We ran PET-MAD-S 1.6 (machine-learned potential) on SrCuSn intermetallic [P6₃/mmc] and found that its bulk elastic modulus is 44 GPa. When 8H-silicon carbide ((0001)-plane biaxial strain: -0.5%) is calculated with GFN1-xTB (tight binding), the strain-induced change in total energy is 0.877 meV/atom and the average in-plane normal stress (+ tensile, − compressive) is -2.500 GPa. When TiW5Si4 [P4/mmm] is calculated with HSE06, the calculated VBM–CBM gap is 0.00 eV. We ran r²SCAN on Al₅Sb₃As₂ [Cm] ((001) plane strained biaxially by +2.25%, remaining dimensions unchanged) (remark: without LO-TO splitting) and found that its top zone-centre optical mode is 331 cm^-1. We ran GGA-PBEsol on Ag₃Pd intermetallic [Pm-3m] (cell parameters taken from Ag₃Cu) (remark: without LO-TO splitting) and found that its top zone-centre optical mode is 212 cm^-1. We ran r²SCAN on lithium tantalum oxide (Li₇TaO₆) [R3] ((11-20)-plane biaxial strain: -0.75%) and found that its calculated E_g (direct) is 5.257 eV. We ran GGA-PBEsol on indium gallium aluminum phosphide (InGa₃Al₂P₆) [Cm] and found that its longitudinal wave velocity of the polycrystalline aggregate is 6.208 km s⁻¹, its polycrystalline shear wave velocity is 3.515 km s⁻¹ and its Debye characteristic temperature from elastic data is 421.4 K. When indium aluminum phosphide (InAlP₂) [P-4m2] ((110)-plane biaxial strain: +1.5%) is calculated with LDA, the volume per atom is 22.5 A^3/atom. We ran LDA on CuBi3O6 [P2/m] and found that its calculated VBM–CBM gap is 0.45 eV. When Tl₂ICl [Pm] is calculated with HSE06 (remark: doubtful: it includes the strain energy of another functional's geometry), the mixing energy relative to TlI and TlCl in the Cmcm structure is 37.11 meV/atom. We ran GGA-PBEsol on strontium cadmium antimonide (Sr₂CdSb₂) [Cmc2₁] (remark: without LO-TO splitting) and found that its top zone-centre optical mode is 154 cm^-1. We ran r²SCAN on Ti4SbN2S [P-6m2] and found that its volume per atom is 13.3 A^3/atom.